- Cs2NaAlH6 (R-3m): r²SCAN nearest neighbours (Al–H) 1.77 Å, nearest neighbours (Na–H) 2.30 Å, nearest neighbours (Cs–H) 3.05 Å
- Ag2CdSiTeS3 (Cm): r²SCAN bulk over shear modulus 3.22, longitudinal sound speed 3.85 km/s, transverse sound speed 1.81 km/s, mean sound speed 2.03 km/s, Debye temperature 209 K, minimum lattice thermal conductivity 0.50 W/(m K)
- Na2FeRhO4 (P2/m): r2SCAN+U shifted to the HSE06 gap calculated onset above band gap 0.02 eV, onset of direct absorption at 10 per μm 3.02 eV, direct absorption at 589 nm 0.00 per μm, efficiency of an ideal solar cell 0.5 μm thick by direct absorption 12.6 %
- C10H10Cl2N2S2Zn (C2/c): r2SCAN+rVV10 distance to the next valence band 0.00 eV